| crystal | symmetry | case | experiment | theory | remark | calculated band gap Eg [eV] |
|---|---|---|---|---|---|---|
| Ba2Pb4HfO8 | I4/mmm | - | - | HSE06 | - | 1.8 |
| Mg3La3NiPd2 | P-62m | -1% biaxial strain in the (10-10) plane | - | HSE06 | - | 0.0 |
| Mg2BeZn2Te5 | I-4m2 | - | - | r2SCAN | - | 2.4 |
| KPH | P1 | +3% uniaxial strain along [100] | - | GW (G₀W₀@r2SCAN) | - | 3.8 |
| Ti2ZrMoS8 | P2/m | - | - | HSE06 | - | 0.0 |
| LiBrI6 | R-3m | - | - | DD-RSH-CAM | - | 2.1 |
| tungsten disulphide | - | freestanding sheet | - | GFN1-xTB (tight binding) | - | 2.2 |
| GeBi2Se2Te2 | R-3m | - | - | HSE12s | - | 0.0 |
| B4 magnesium selenide | - | -0.75% uniaxial strain along [1-100] | unstrained MgSe (zinc blende, F-43m): band gap = 4.05 eV (300 K) | GW (G₀W₀@PBE) | - | 4.2 |
| BaSrScSbO6 | R3 | on the lattice of BaSrScBiO6 | - | GW (G₀W₀@r2SCAN) | - | 5.5 |
| WAs2 | C2/m | +0.8% biaxial strain in the (001) plane | - | HSE06 | - | 0.0 |
| Ni2S2ClI | Pmm2 | - | - | vdW-DF-C09 | - | 0.0 |
| tellurium tetraiodide | I41/amd | - | - | HSE06+D3 | doubtful: the step to a band edge, which was taken from another method's bands, may not hold here | 2.5 |
| pyrite-type MgSe2 | Pa-3 | - | - | HSE06@PBE | - | 2.6 |
| YNiSb | F-43m | - | - | WC | - | 0.3 |
| ScCuOSe | R-3m | on the lattice of ScCuOS | - | PBEsol | - | 0.8 |